Relaxed structures from a DFT study of Ti on Si's site next to interstitial C in SiC (P63mc); 4H polytype, on the Si site with 4 C at 1.88 to 1.89 Å and the C site with 4 Si at 1.88 to 1.90 Å

They can include metastable forms, forms that only their symmetry keeps from distorting, and reference structures, such as a clean host or a free molecule. Many lattices were held, and may come from another functional. Learned potentials proposed many of the starting structures, and made any amorphous part.

A supercell with the defect (81 C, 79 Si and 1 Ti atoms, charge -2), relaxed in r2SCAN:
161
Lattice="-6.1558 10.6622 0 7.6948 -2.6655 -10.0772 -12.3116 -5.3311 0" pbc="T T T"
Si -7.792 2.663 -10.075
Si 1.635 2.663 -10.072
Si -4.848 2.646 -10.046
Si -1.309 2.655 -10.042
C -6.156 -5.323 -8.192
C -3.085 -5.329 -8.195
C -7.686 -2.668 -8.187
C -4.612 -2.657 -8.193
C -1.537 -2.659 -8.193
C 1.539 -2.659 -8.189
C 4.615 -2.66 -8.189
C -9.232 -0.004 -8.184
C -6.165 -0.003 -8.189
C -3.075 0.009 -8.195
C 0.009 0.003 -8.184
C 3.08 0.002 -8.192
C -10.785 2.664 -8.191
C -7.722 2.658 -8.184
C -4.65 2.651 -8.168
C -1.506 2.653 -8.162
C 1.563 2.659 -8.176
C -6.162 5.331 -8.201
C 0.007 5.33 -8.189
C -3.075 5.325 -8.058
Si -4.621 -6.221 -7.564
Si -3.076 -3.55 -7.561
Si 0.002 -3.557 -7.567
Si -6.148 -3.55 -7.554
Si -7.696 -0.893 -7.553
Si -4.616 -0.878 -7.563
Si -1.537 -0.883 -7.561
Si 1.541 -0.891 -7.556
Si 4.614 -0.889 -7.562
Si -3.078 1.786 -7.576
Si -7.696 4.442 -7.57
Si -4.625 4.44 -7.561
Si -1.532 4.44 -7.554
Si 1.54 4.441 -7.557
Si -0.008 7.104 -7.56
Si -9.25 1.774 -7.55
Si -6.179 1.77 -7.542
Si 0.02 1.769 -7.535
Si 3.09 1.772 -7.549
Si -3.079 7.108 -7.545
C -7.706 -6.222 -5.68
C -9.231 -3.559 -5.659
C -6.152 -3.554 -5.667
C -3.081 -3.554 -5.672
C -10.77 -0.891 -5.658
C -7.697 -0.894 -5.659
C -4.619 -0.876 -5.677
C -1.542 -0.889 -5.666
C 1.534 -0.89 -5.662
C -12.317 1.777 -5.659
C -9.243 1.775 -5.655
C -6.17 1.774 -5.657
C -3.078 1.787 -5.674
C -10.777 4.437 -5.681
C -7.692 4.439 -5.684
C -4.629 4.436 -5.656
C -6.156 7.105 -5.67
C 0.01 1.771 -5.646
C -1.524 4.437 -5.649
C -3.081 7.12 -5.648
Si -6.162 -5.342 -5.052
Si -9.232 5.321 -5.054
Si -3.078 5.328 -5.052
Si -10.766 -2.668 -5.029
Si -7.691 -2.675 -5.03
Si -4.615 -2.652 -5.034
Si -1.54 -2.673 -5.039
Si -12.309 0 -5.033
Si -9.232 -0.002 -5.03
Si -6.158 0.003 -5.035
Si -3.08 0.01 -5.045
Si -0.003 -0.006 -5.031
Si 3.075 -0.006 -5.034
Si -13.855 2.672 -5.034
Si -10.778 2.671 -5.032
Si -7.7 2.671 -5.036
Si -4.622 2.666 -5.04
Si -1.535 2.667 -5.037
Si -6.158 5.326 -5.039
Si -4.621 7.996 -5.034
C -9.243 -5.335 -3.155
C -7.702 -2.678 -3.154
C -4.618 -2.622 -3.17
C -6.16 0.012 -3.161
C -3.076 0.015 -3.167
C -7.694 2.671 -3.151
C -4.614 2.666 -3.152
C -12.321 5.307 -3.202
C -9.231 5.31 -3.202
C -6.154 5.331 -3.156
C -3.073 5.329 -3.158
C -7.691 7.984 -3.159
C -10.774 -2.665 -3.144
C -12.305 0.006 -3.146
C -9.231 0 -3.144
C -0.009 -0.006 -3.147
C -13.854 2.665 -3.146
C -10.773 2.667 -3.142
C -1.535 2.67 -3.15
C -4.621 7.994 -3.148
Si -7.682 -4.455 -2.507
Si -10.782 -4.448 -2.517
Si -12.31 -1.771 -2.518
Si -9.23 -1.781 -2.508
Si -6.176 -1.771 -2.511
Si -3.058 -1.77 -2.514
Si -13.849 0.891 -2.522
Si -10.767 0.898 -2.514
Si -7.69 0.898 -2.517
Si -4.617 0.885 -2.524
Si -1.545 0.894 -2.517
Si -15.395 3.555 -2.519
Si -12.315 3.571 -2.524
Si -9.23 3.576 -2.526
Si -6.152 3.56 -2.523
Si -3.076 3.556 -2.523
Si -7.712 6.209 -2.506
Si -4.612 6.215 -2.522
Si -10.776 6.268 -2.508
Si -6.162 8.876 -2.509
C -11.505 6.413 -0.809
C -10.04 6.422 -0.809
C -6.327 -1.637 -0.688
C -2.904 -1.632 -0.686
C -10.837 -4.433 -0.625
C -9.273 -1.762 -0.619
C -12.314 -1.748 -0.625
C -13.837 0.887 -0.626
C -10.768 0.92 -0.622
C -7.711 0.935 -0.623
C -4.617 0.903 -0.627
C -1.532 0.943 -0.624
C -12.34 3.549 -0.62
C -15.396 3.552 -0.623
C -9.208 3.566 -0.621
C -6.136 3.556 -0.624
C -3.073 3.562 -0.626
C -14.038 6.219 -0.622
C -7.507 6.22 -0.619
C -4.551 6.219 -0.625
C -6.123 8.888 -0.618
Si -10.792 -2.655 -0.005
Si -7.712 -2.658 -0.027
Si -13.842 -2.638 -0.003
Si -15.358 -0.001 -0.001
Si -12.297 0.021 -0.004
Si -9.236 0.015 -0.006
Si -6.185 0.04 -0.011
Si -3.055 0.043 -0.011
Si -0.031 0.002 -0.005
Si -16.917 2.661 -0.001
Si -13.86 2.658 -0.004
Si -10.77 2.708 -0.004
Si -7.689 2.68 -0.001
Si -4.61 2.666 -0.006
Si -7.682 8.001 -0.02
Ti -10.771 8.06 -0.029
